Simulation summary

## SbVC2, sheet
LDA+U results
remark: doubtful
electron affinity: 5.78 eV

## Cd₂STe (#115)
LDA results
min. optical phonon freq. at Γ (imag. as negative): 35.58 cm⁻¹